{"formula": "single manganese atom on the (100) face of gold", "xc": "r2SCAN+rVV10", "minimum adatom–Au distance in the ground-state adsorption geometry [Å]": 2.60, "adatom height at the lowest-energy site, relative to the outermost atom of the clean surface [Å]": 1.49, "QTAIM (Bader) charge at the minimum-energy site [e]": 0.93, "abs(μ_spin) on the adatom (Hirshfeld, lowest site) [Bohr magnetons]": 4.68}